{"compound": "amorphous In-Ga-Zn-O (In:Ga:Zn = 3:2:1)", "system": "In atom (bonded to 6 O; 3.83 Å from the defect) at an O vacancy holding one H (charge +1; as H on metal; the missing O was bonded to 2 In and 1 Ga; nearest metals In at 1.9 Å, In at 2.1 Å, Ga at 2.7 Å, Ga at 3.1 Å and Ga at 3.4 Å)", "method": "HSE06 on r2SCAN geometries", "remark": "such values missed their lab check, which had only other elements; a learned potential made the glass", "C_Q(¹¹⁵In) [MHz]": -139}
{"compound": "amorphous In-Ga-Zn-O (In:Ga:Zn = 2:1:3)", "system": "O atom (bonded to 2 In, 1 Ga and 1 Zn; 3.33 Å from the defect) at interstitial H (charge +1; as a hydroxyl; nearest metals Zn at 2.4 Å, Zn at 2.4 Å, In at 2.5 Å, In at 2.6 Å and In at 2.7 Å)", "method": "r²SCAN", "remark": "such values missed their lab check; a learned potential made the glass", "electric quadrupole coupling constant C_Q of the O-17 nucleus [MHz]": 3.13, "quadrupole asymmetry parameter η": 0.52}
{"compound": "amorphous In-Ga-Zn-O (In:Ga:Zn = 10:1:1)", "system": "105 O atoms, defect-free, quenched sample 5", "method": "HSE06 on r2SCAN geometries", "remark": "such values missed their lab check; a learned potential made the glass", "mean absolute ¹⁷O quadrupolar coupling constant C_Q over all sites [MHz]": 3.50, "average magnitude of C_Q(¹⁷O) for the 40 O atoms bonded to 3 metals [MHz]": 4.75, "average magnitude of C_Q(¹⁷O) for the 64 O atoms bonded to 4 metals [MHz]": 2.74}
{"compound": "EtOH adsorbed on bare tetragonal SrTiO3(001), SrO-ended", "system": "coverage 0.83 per nm², reacted: split into C2H5O (on Sr) and H (on O), 1 O-H bond opened", "method": "ωB97M-V//r2SCAN+rVV10", "remark": "not checked against measurements; the real surface's reconstruction is left out", "adsorption energy with surface reaction, referenced to the gas-phase molecule (exothermic negative) [eV]": -1.60}
{"compound": "rutile TiO2", "system": "Pt_Ti, net spin 2 μB at charge +2 and 1 μB at charge +1", "method": "HSE06 + one-dimensional multiphonon theory", "remark": "the spin is unsure; depends on the cell's size; the host also self-traps holes; such values missed their lab check badly, and real capture can be far faster", "direct NMP hole capture cross section, 300 K, charge state +1 [cm²]": 1.7e-15, "direct NMP hole capture cross section, 150 K, charge state +1 [cm²]": 2.4e-15, "direct NMP hole capture cross section, 450 K, charge state +1 [cm²]": 1.4e-15, "C_p (300 K, direct multiphonon capture, defect charge q = +1 before capture) [cm³/s]": 1.2e-08, "local Arrhenius activation energy of the cross-section for capturing a hole at charge +1, near 300 K [eV]": -0.01}
{"compound": "amorphous In-Ga-Zn-O (In:Ga:Zn = 1:4:1)", "system": "Ga atom (bonded to 4 O; 3.79 Å from the defect) at an O vacancy (charge 0; the missing O was bonded to 1 Ga and 2 Zn; nearest metals Zn at 1.5 Å, Ga at 1.7 Å, Zn at 1.9 Å, Ga at 3.2 Å and In at 3.6 Å)", "method": "r²SCAN", "remark": "not checked against measurements; a learned potential made the glass; includes a lasting rearrangement of the glass; with the core hole its sign may differ", "initial-state Ga 1s core-level binding energy shift relative to the Ga average in the defect-free film [eV]": 0.04, "initial-state Ga 1s core-level shift (CLS) from the same atom's binding energy in the pristine structure [eV]": 0.09}
{"compound": "reaction IrCp(CO)* → Ir(CO)* + (Cp)* on Ir(100)", "method": "harmonic transition-state theory on rev-vdW-DF2", "remark": "this method missed its lab check on barriers; an adsorbate's ring lies on the surface, and has nearly left its metal", "log10 k_fwd (s⁻¹) at 200 °C": 3.5, "log10 k_fwd (s⁻¹) at 300 °C": 5.3, "log10 k_fwd (s⁻¹) at 400 °C": 6.6}
{"compound": "reaction AlH3(N(CH3)3)* → AlH3* + N(CH3)3* on Rh(111) precovered with 2.5 Me-amd per nm²", "system": "1.57 nm² cell, Me-amd: N,N'-dimethylacetamidinate", "method": "r2SCAN+rVV10//rev-vdW-DF2", "remark": "the same calculation in rev-vdW-DF2 missed its lab check on clean surfaces' barriers; no saddle, and the path may rise further; the slab's lower magnetic state isn't used", "apparent barrier along the proposed path, referenced to the gas-phase reactant [eV]": -2.39}